DFT results

| Crystal | Case | Method | Remark | Energy cost of removal at the easiest site found, with any ligands abstracted from the surface [eV] |
|---|---|---|---|---|
| initially bare TiN(100), after adsorbing 5.6 O per nm² | removal of one surface atom as NO(g), 0.71 nm² cell | rev-vdW-DF2//r2SCAN+rVV10 | not checked against measurements; a rebuilt layer, which a real surface needn't reach; an upper bound | 5.56 |
| H-saturated Si(111) (one H bonded to each top Si atom) after 2.6 HF per nm² have been adsorbed | removal of one surface atom as SiF2(g), lateral cell area of 1.15 nm² | rev-vdW-DF2//r2SCAN+rVV10 | not checked against measurements; a rebuilt layer, which a real surface needn't reach; an upper bound | 1.85 |